Calculated properties

We ran r²SCAN on Cu5 Zn1 in P-62m, no. 189 and found that its interband part of Im ε(ω) at a photon energy of 0.5 eV is 29, its interband part of Im ε(ω) at a photon energy of 0.75 eV is 8.7, its interband part of Im ε(ω) at a photon energy of 1 eV is 6.7, its interband part of Im ε(ω) at a photon energy of 1.25 eV is 10, its interband part of Im ε(ω) at a photon energy of 1.5 eV is 20 and its interband part of Im ε(ω) at a photon energy of 2 eV is 9.4.
When As1 B1 Mg2 Pd6 in P-1, no. 2 is calculated with r²SCAN, the interband part of Im ε(ω) at a photon energy of 0.5 eV is 51, the interband part of Im ε(ω) at a photon energy of 0.75 eV is 41, the interband part of Im ε(ω) at a photon energy of 1 eV is 32, the interband part of Im ε(ω) at a photon energy of 1.25 eV is 25, the interband part of Im ε(ω) at a photon energy of 1.5 eV is 23 and the interband part of Im ε(ω) at a photon energy of 2 eV is 18.
When Au1 Fe2 Rh1 in P4/mmm, no. 123 is calculated with r²SCAN, the interband part of Im ε(ω) at a photon energy of 3 eV is 17 and the interband part of Im ε(ω) at a photon energy of 5 eV is 5.5.
When Pt1 W1 in Pmma, no. 51 is calculated with r²SCAN, the interband part of Im ε(ω) at a photon energy of 3 eV is 26 and the interband part of Im ε(ω) at a photon energy of 5 eV is 15.
We ran r²SCAN on Ge2 Pd2 Pt1 in Cmc21, no. 36 and found that its interband part of Im ε(ω) at a photon energy of 3 eV is 12 and its interband part of Im ε(ω) at a photon energy of 5 eV is 8.4.
When Ge8 Ni1 Sc4 in Pmm2, no. 25 is calculated with r²SCAN, the interband part of Im ε(ω) at a photon energy of 0.5 eV is 86, the interband part of Im ε(ω) at a photon energy of 0.75 eV is 51, the interband part of Im ε(ω) at a photon energy of 1 eV is 33, the interband part of Im ε(ω) at a photon energy of 1.25 eV is 24, the interband part of Im ε(ω) at a photon energy of 1.5 eV is 25 and the interband part of Im ε(ω) at a photon energy of 2 eV is 21.
When In1 Ir2 Ta1 in P4/mmm, no. 123 is calculated with r²SCAN, the interband part of Im ε(ω) at a photon energy of 3 eV is 15 and the interband part of Im ε(ω) at a photon energy of 5 eV is 14.
When Al3 Au1 Sr1 in I4mm, no. 107 is calculated with r²SCAN, the interband part of Im ε(ω) at a photon energy of 3 eV is 13 and the interband part of Im ε(ω) at a photon energy of 5 eV is 4.2.
We ran r²SCAN on ditantalum silicide (Ta2Si) in I4/mcm, no. 140 and found that its interband part of Im ε(ω) at a photon energy of 3 eV is 19 and its interband part of Im ε(ω) at a photon energy of 5 eV is 11.
We ran r²SCAN on Au1 Nb6 Pd1 in Pm-3, no. 200 and found that its interband part of Im ε(ω) at a photon energy of 0.5 eV is 131, its interband part of Im ε(ω) at a photon energy of 0.75 eV is 98, its interband part of Im ε(ω) at a photon energy of 1 eV is 67, its interband part of Im ε(ω) at a photon energy of 1.25 eV is 51, its interband part of Im ε(ω) at a photon energy of 1.5 eV is 46 and its interband part of Im ε(ω) at a photon energy of 2 eV is 33.
We ran r²SCAN on C2 Hf1 Zr1 in P4/mmm, no. 123 and found that its interband part of Im ε(ω) at a photon energy of 3 eV is 10 and its interband part of Im ε(ω) at a photon energy of 5 eV is 9.9.
When BaHg2 in P6/mmm is calculated with r²SCAN, the interband part of Im ε(ω) at a photon energy of 3 eV is 8.2 and the interband part of Im ε(ω) at a photon energy of 5 eV is 2.4.
We ran r²SCAN on Hf2 In1 Pt9 in P4/mmm, no. 123 and found that its interband part of Im ε(ω) at a photon energy of 0.5 eV is 26, its interband part of Im ε(ω) at a photon energy of 0.75 eV is 25, its interband part of Im ε(ω) at a photon energy of 1 eV is 22, its interband part of Im ε(ω) at a photon energy of 1.25 eV is 21, its interband part of Im ε(ω) at a photon energy of 1.5 eV is 25 and its interband part of Im ε(ω) at a photon energy of 2 eV is 40.
We ran r²SCAN on Ag7 Ga2 Mg3 in I4/mmm, no. 139 and found that its interband part of Im ε(ω) at a photon energy of 3 eV is 11 and its interband part of Im ε(ω) at a photon energy of 5 eV is 2.8.
We ran r²SCAN on ZnGa4Al in C2/c and found that its interband part of Im ε(ω) at a photon energy of 3 eV is 8.3 and its interband part of Im ε(ω) at a photon energy of 5 eV is 1.7.
We ran r²SCAN on CaLaRu2Si2 in P4mm and found that its interband part of Im ε(ω) at a photon energy of 3 eV is 9.1 and its interband part of Im ε(ω) at a photon energy of 5 eV is 8.8.
When Ca1 Ge1 Ni2 Si1 in I4mm, no. 107 is calculated with r²SCAN, the interband part of Im ε(ω) at a photon energy of 0.5 eV is 55, the interband part of Im ε(ω) at a photon energy of 0.75 eV is 33, the interband part of Im ε(ω) at a photon energy of 1 eV is 20, the interband part of Im ε(ω) at a photon energy of 1.25 eV is 13, the interband part of Im ε(ω) at a photon energy of 1.5 eV is 10 and the interband part of Im ε(ω) at a photon energy of 2 eV is 8.1.
We ran r²SCAN on Ti4ZnInO2 in P-6m2 and found that its interband part of Im ε(ω) at a photon energy of 3 eV is 11 and its interband part of Im ε(ω) at a photon energy of 5 eV is 10.
We ran r²SCAN on Al3 Pt1 Sc3 Sn2 in P-62m, no. 189 and found that its interband part of Im ε(ω) at a photon energy of 3 eV is 18 and its interband part of Im ε(ω) at a photon energy of 5 eV is 10.
We ran r²SCAN on B6 Co1 Mg2 in Pbam, no. 55 and found that its interband part of Im ε(ω) at a photon energy of 0.5 eV is 8.4, its interband part of Im ε(ω) at a photon energy of 0.75 eV is 10, its interband part of Im ε(ω) at a photon energy of 1 eV is 9.8, its interband part of Im ε(ω) at a photon energy of 1.25 eV is 11, its interband part of Im ε(ω) at a photon energy of 1.5 eV is 15 and its interband part of Im ε(ω) at a photon energy of 2 eV is 13.
When Al3 Er2 Ge4 in Cmce, no. 64 is calculated with r²SCAN, the interband part of Im ε(ω) at a photon energy of 0.5 eV is 48, the interband part of Im ε(ω) at a photon energy of 0.75 eV is 37, the interband part of Im ε(ω) at a photon energy of 1 eV is 42, the interband part of Im ε(ω) at a photon energy of 1.25 eV is 45, the interband part of Im ε(ω) at a photon energy of 1.5 eV is 43 and the interband part of Im ε(ω) at a photon energy of 2 eV is 35.
We ran r²SCAN on Ga2 Y1 Zn1 in Cmcm, no. 63 and found that its interband part of Im ε(ω) at a photon energy of 3 eV is 20 and its interband part of Im ε(ω) at a photon energy of 5 eV is 7.8.
When Ir4 Sr3 Zn2 in C2/m, no. 12 is calculated with r²SCAN, the interband part of Im ε(ω) at a photon energy of 3 eV is 12 and the interband part of Im ε(ω) at a photon energy of 5 eV is 6.8.
We ran r²SCAN on Ga2 Ir1 Mg1 Sr2 in Ibam, no. 72 and found that its interband part of Im ε(ω) at a photon energy of 0.5 eV is 53, its interband part of Im ε(ω) at a photon energy of 0.75 eV is 34, its interband part of Im ε(ω) at a photon energy of 1 eV is 22, its interband part of Im ε(ω) at a photon energy of 1.25 eV is 16, its interband part of Im ε(ω) at a photon energy of 1.5 eV is 17 and its interband part of Im ε(ω) at a photon energy of 2 eV is 17.